Simulation summary

We ran PBEsol on rhombohedral Rb2SBr3I3 (space group R3m) (+4.5% [0001]/[1-100] shear strain) and found that its ⟨dNN⟩ is 2.832 Å, its shortest center-to-vertex distance in the I coordination polyhedron is 2.667 Å and its longest I–X distance (X = first-shell neighbor) is 2.668 Å.
We ran PBEsol on trigonal Al8NAs4Sb3 (space group P3m1) (lattice parameters set to Ga8NAs4Sb3 values) and found that its ⟨dNN⟩ is 2.407 Å and its first-shell ⟨d⟩ at the Al site is 2.472 Å.
When tetragonal Ta4BC (space group I422) (+4.5% [001]/[100] shear strain) is calculated with r2SCAN, the ⟨dNN⟩ is 2.401 Å, the shortest center-to-vertex distance in the C coordination polyhedron is 2.401 Å and the longest C–X distance (X = first-shell neighbor) is 2.483 Å.
When a two-dimensional crystal of NbSn3S8 (both in-plane lattice constants changed by -0.5%) is calculated with PBE, the ⟨dNN⟩ is 2.537 Å, the separation of the outermost nuclei along the surface normal is 2.985 Å, the shortest center-to-vertex distance in the Nb coordination polyhedron is 2.497 Å and the longest Nb–X distance (X = first-shell neighbor) is 2.497 Å.
We ran PBEsol on Tl3TaSe4 (space group I-43m) (on the lattice of Tl3VSe4) and found that its ⟨dNN⟩ is 2.671 Å and its average Ta-site bond length (4 nearest neighbors) is 2.394 Å.
When rhombohedral MgCdGeSiO6 (space group R3) (+3% (0001) biaxial strain, out-of-plane dimension fixed) is calculated with r2SCAN, the ⟨dNN⟩ is 1.907 Å, the shortest center-to-vertex distance in the Mg coordination polyhedron is 2.091 Å and the longest Mg–X distance (X = first-shell neighbor) is 2.272 Å.
When rhombohedral AlCl3 (space group R-3) (lattice parameters set to FeCl3 values) is calculated with rVV10, the ⟨dNN⟩ is 2.362 Å and the average Al-site bond length (6 nearest neighbors) is 2.364 Å.
When trigonal Ga2Ge2Se2S3 (space group P3m1) (lattice parameters set to Sc2Ge2Se2S3 values) is calculated with rev-vdW-DF2, the ⟨dNN⟩ is 2.606 Å.
When TaW2MoS8 (space group P3m1) (+3% uniaxial strain along [1-100], other dimensions held) is calculated with r²SCAN+D3(BJ), the ⟨dNN⟩ is 2.423 Å, the shortest center-to-vertex distance in the S coordination polyhedron is 2.413 Å and the longest S–X distance (X = first-shell neighbor) is 2.464 Å.
We ran PBEsol on monoclinic GeC3O8 (space group C2) (lattice parameters set to SiC3O8 values) and found that its ⟨dNN⟩ is 1.400 Å and its average Ge-site bond length (4 nearest neighbors) is 1.766 Å.
When cubic In2O (space group Pn-3m) (lattice parameters set to Hg2O values) is calculated with PBEsol, the ⟨dNN⟩ is 2.229 Å and the average In-site bond length (2 nearest neighbors) is 2.229 Å.
When hexagonal LuGaGe (space group P-6m2) (lattice parameters set to NdGaGe values) is calculated with PBE, the ⟨dNN⟩ is 2.735 Å and the average Lu-site bond length (12 nearest neighbors) is 3.285 Å.
We ran PBE+D3(BJ) on 1T-HfSe2 (space group P-3m1) (+1.5% [11-20]/[0001] shear strain) and found that its ⟨dNN⟩ is 2.665 Å, its shortest center-to-vertex distance in the Hf coordination polyhedron is 2.665 Å and its longest Hf–X distance (X = first-shell neighbor) is 2.667 Å.
When 2H-WSe2 (+1.5% [1-100]/[0001] shear strain) is calculated with PBE+D3(BJ), the ⟨dNN⟩ is 2.535 Å, the shortest center-to-vertex distance in the W coordination polyhedron is 2.535 Å and the longest W–X distance (X = first-shell neighbor) is 2.537 Å.
We ran PBEsol on beta-MoSi2 (space group P6_222) (+3.6% (0001) biaxial strain, out-of-plane dimension fixed) and found that its ⟨dNN⟩ is 2.579 Å, its shortest center-to-vertex distance in the Si coordination polyhedron is 2.574 Å and its longest Si–X distance (X = first-shell neighbor) is 2.760 Å.
When a sheet of MoSTe (+3% biaxial strain in its plane) is calculated with PBEsol, the ⟨dNN⟩ is 2.527 Å, the separation of the outermost nuclei along the surface normal is 3.293 Å, the shortest center-to-vertex distance in the Mo coordination polyhedron is 2.438 Å and the longest Mo–X distance (X = first-shell neighbor) is 2.704 Å.
We ran PBEsol on monoclinic ordered Sn1.5Ge1.5N4 (space group Pm) (+3% (001) biaxial strain, out-of-plane dimension fixed) and found that its ⟨dNN⟩ is 1.915 Å, its shortest center-to-vertex distance in the Sn coordination polyhedron is 2.009 Å and its longest Sn–X distance (X = first-shell neighbor) is 2.087 Å.
When monoclinic ordered Cs0.5Rb0.5Br4 (space group Pc) (lattice parameters set to CsRbI8 values) is calculated with PBE, the ⟨dNN⟩ is 2.783 Å and the first-shell ⟨d⟩ at the Br site is 2.594 Å.
We ran rev-vdW-DF2 on orthorhombic CrSBr (space group Pmmn) (uniaxial [001] strain of +1.6%, laterally clamped) and found that its ⟨dNN⟩ is 2.424 Å, its shortest center-to-vertex distance in the S coordination polyhedron is 2.381 Å and its longest S–X distance (X = first-shell neighbor) is 2.394 Å.
We ran PBEsol on alpha-LiH2N (space group I-4) (+2.25% shear strain between [001] and [110]) and found that its ⟨dNN⟩ is 1.294 Å, its shortest center-to-vertex distance in the H coordination polyhedron is 1.036 Å and its longest H–X distance (X = first-shell neighbor) is 1.038 Å.
When D022 MoAl3 (uniaxial [110] strain of +1.6%, laterally clamped) is calculated with PBEsol, the ⟨dNN⟩ is 2.670 Å, the shortest center-to-vertex distance in the Mo coordination polyhedron is 2.670 Å and the longest Mo–X distance (X = first-shell neighbor) is 2.819 Å.
When a sheet of As2STe2 (on the lattice of Sb2STe2) is calculated with PBE, the ⟨dNN⟩ is 2.816 Å, the separation of the outermost nuclei along the surface normal is 6.327 Å and the first-shell ⟨d⟩ at the As site is 2.852 Å.
We ran PBEsol on monoclinic Y2Sc3N5 (space group C2/m) (+1.5% (001) biaxial strain, out-of-plane dimension fixed) and found that its ⟨dNN⟩ is 2.267 Å, its shortest center-to-vertex distance in the Y coordination polyhedron is 2.322 Å and its longest Y–X distance (X = first-shell neighbor) is 2.417 Å.
When trigonal TiSn2S5Se (space group P3m1) (lattice parameters set to HfSn2S5Se values) is calculated with r²SCAN+D3(BJ), the ⟨dNN⟩ is 2.557 Å and the average Ti-site bond length (6 nearest neighbors) is 2.486 Å.